Simulation summary

| Crystal | Symmetry | Method | net spin moment [μB per atom] |
|---|---|---|---|
| manganese aluminum oxide (Mn6Al2O) | P-3m1 | DFT-r2SCAN | 2.32 |